DFT results

1. PbFe2P4O14 (P-1), S substituting for O (site 1 of 7), 1 in 28: r2SCAN (remark: not the ground state) net spin magnetic moment per cell 20 μB, largest atomic spin magnetic moment 4.120 μB
2. (0 1 0)-oriented orthorhombic Sc₄GaN₅ surface (Immm, No. 71), 8.9 Å thick film: PBEsol ionisation energy 3.9 eV
3. cubic Hf₃TiNi₄Si₄ (P-43m, No. 215): PBEsol average volume per atom 15 Å^3/atom
4. cubic Fe₃Ge (Pm-3n, No. 223), neutral antisite iron on the germanium sublattice, 32-atom simulation cell: r2SCAN average outward movement of the atoms coordinating the defect site -0.018 Å, maximum displacement of a host atom from its unrelaxed position 0.019 Å